DFT results

| formula | symmetry | case | theory | remark | change in relaxed work of separation per Al atom (bulk-to-surface segregation energy, negative if embrittling) [eV] | relative shift of the relaxed separation work from the pure-crystal value [%] |
|---|---|---|---|---|---|---|
| Cu (copper) | Fm-3m, no. 225 | (111) cleavage with Al replacing Cu atoms at the fracture plane, Γ_Al = 2.01 nm⁻² (1 per 9 primitive 2D cells), cell charge q = 0, cleaved between atomic planes spaced by 2.06 Å | r²SCAN | this method missed its lab check | -0.19 | -2.0 |
| Ir (iridium) | Fm-3m, no. 225 | (111) cleavage with Al replacing Ir atoms at the fracture plane, Γ_Al = 3.91 nm⁻² (1 per 4 primitive 2D cells), cell charge q = 0, cleaved between atomic planes spaced by 2.22 Å | r²SCAN | this method missed its lab check | -0.04 | -0.5 |